| Formula | Symmetry | Case | Functional | Result |
|---|---|---|---|---|
| ZnIn4P4Te | R3m | - | DFT (r2SCAN) | electron band mass 0.08 m_e |
| MgSiAsP | P1 | P1 order with 58% unlike pairs | DFT-PBEsol | electron band mass 0.35 m_e |
| cubic LiBa4Bi3O12 | Im-3m | -1% [111] uniaxial strain | hybrid DFT (HSE06) | computed direct band gap 2.068 eV; elastic strain energy 0.835 meV per atom; σ_uniaxial (tensile > 0) -1.548 GPa |
| cubic HfFe4Pd | F-43m | - | DFT-PBEsol | K0 185 GPa |